Simulation summary

rearranged form of amorphous Si3N4 with NH2 and NH, one impact of a neutral 25 eV Ar atom, incident along the normal, on a line that passes 1.32 Å from N 3.1 Å below the top and 1.86 Å from N 2.8 Å below the top, slab at 0 K, at the moment of the greatest force on the projectile | HSE06 on r2SCAN geometries (remark: not checked against measurements; one trajectory, not a mean; a learned potential made the glass) | potential energy (relative to the slab at rest and the projectile far away) 13.88 eV
bare Si(100), with buckled dimers (p(2×2)), one impact of a neutral 25 eV Ar atom, incident along the normal, on a line that passes 1.31 Å from Si 0.7 Å below the top and 0.90 Å from Si 1.4 Å below the top, slab at 0 K, at the moment of the greatest force on the projectile | r2SCAN meta-GGA (remark: not checked against measurements; one trajectory, not a mean) | potential energy (relative to the slab at rest and the projectile far away) 10.47 eV
(0001) plane of graphite, one impact of a neutral 14 eV Ar atom, incident at 60° from the normal, on a line that passes 1.74 Å from C at the top and 1.03 Å from C at the top, slab at 0 K, at the moment of the greatest force on the projectile | r2SCAN meta-GGA (remark: not checked against measurements; one trajectory, not a mean) | potential energy (relative to the slab at rest and the projectile far away) 2.52 eV
rearranged form of amorphous SiO2 with F, one impact of a neutral 25 eV Ar atom, incident along the normal, aimed at a point 0.1 Å from the middle of the widest gap between the top atoms, on a line that passes 1.84 Å from F 0.5 Å below the top and 1.56 Å from O 1.2 Å below the top, slab at 0 K, at the moment of the greatest force on the projectile | r2SCAN+rVV10 on r2SCAN geometries (remark: not checked against measurements; one trajectory, not a mean; a learned potential made the glass) | potential energy (relative to the slab at rest and the projectile far away) 12.40 eV
bare W(100), one impact of a neutral 8 eV He atom, incident along the normal, on a line that passes 1.87 Å from W at the top and 1.94 Å from W at the top, slab at 0 K, at the moment of the greatest force on the projectile | r2SCAN meta-GGA (remark: not checked against measurements; one trajectory, not a mean) | potential energy (relative to the slab at rest and the projectile far away) 7.55 eV
clean m-HfO$_{2}$($\bar{1}$11), one impact of a neutral 25 eV He atom, incident along the normal, aimed at a point 0.1 Å from the highest Hf atom, on a line that passes 1.69 Å from O at the top and 0.10 Å from Hf 0.9 Å below the top, slab at 0 K, at the moment of the greatest force on the projectile | r2SCAN meta-GGA (remark: not checked against measurements; one trajectory, not a mean) | potential energy (relative to the slab at rest and the projectile far away) 24.47 eV
clean Si$_{0.5}$Ge$_{0.5}$(100) with the p(2×2) buckled-dimer reconstruction, one impact of a neutral 25 eV Ar atom, incident along the normal, aimed at a point 0.1 Å from the highest atom, which is Ge, on a line that passes 0.09 Å from Ge at the top and 1.84 Å from Ge 1.7 Å below the top, slab at 0 K, at the moment of the greatest force on the projectile | RPBE on r2SCAN geometries (remark: not checked against measurements; one trajectory, not a mean) | potential energy (relative to the slab at rest and the projectile far away) 16.24 eV
bare Pt(111), one impact of a neutral 4 eV Xe atom, incident at 45° from the normal, on a line that passes 1.09 Å from Pt at the top and 1.00 Å from Pt at the top, slab at 0 K, at the moment of the greatest force on the projectile | PBEsol on r2SCAN geometries (remark: not checked against measurements; one trajectory, not a mean) | potential energy (relative to the slab at rest and the projectile far away) 1.37 eV